First-principles data

PBEsol gives Pt4S3Se3Te2 (space group P1, No. 1) a density of states within about 0.4 eV of the Fermi level of 0.314 states/eV per atom.

PET-OMAD-S (machine-learned potential) predicts that the (010) surface plane of Rb3LaCl6 (space group C2/m, No. 12) (12.0 Å slab) has a surface energy of 0.1 J/m².

MVS predicts that the (11-20) surface of RaCa2As2 (space group P-3m1) (12.2 Å film) has an ionization energy of 3.8 eV.

PBEsol gives a (100) film of La3PtTe2 (roughly 9 angstroms thick, using the ordered phase's crystallographic axes) a density of states within about 0.2 eV of the Fermi level of 0.918 states/eV per atom.

vdW-DF-cx predicts that V4AlSe8 (space group F-43m, No. 216) has a density of states within about 0.4 eV of the Fermi level of 0.385 states/eV per atom, a spin polarisation near the Fermi level of -22.43 % and a largest spin moment on one atom of 1.379 μB.

RS-DDH predicts that BaMg2S3 (space group Immm, No. 71) has a theoretical band gap of 3.5 eV.

PET-OMAD-S (machine-learned potential) predicts that Sn_Sb (site 4 of 4) in In5GaAs2Sb4 (space group Pm, No. 6) (sublattice concentration 1/8) has a substitution energy of 0.1 eV.

PBEsol predicts that the (100) surface plane of MgZnSe2 (space group Pmn2_1, No. 31) (6.1 Å slab) has an ionization energy of 5.8 eV.

HSE06 gives a (110) film of TaNiAl2 (roughly 8 angstroms thick, using the ordered phase's crystallographic axes, outermost aluminum atoms replaced by titanium) a theoretical band gap of 0.0 eV.

HSE06+SOC gives Ga3AlBAs5 (space group Cm, No. 8) a theoretical widest gap near the Fermi level of 1.374 eV and a theoretical gap between filled and empty levels of 1.374 eV.

PBEsol gives Sb_Te (site 1 of 3) in Hg6SSe2Te3 (space group P1, No. 1) (sublattice concentration 1/9) a substitution energy of 0.8 eV.

r2SCAN predicts that the (001) surface plane of Pt2Cu (space group I4/mmm, No. 139) (16.7 Å slab) has a work function of 5.7 eV.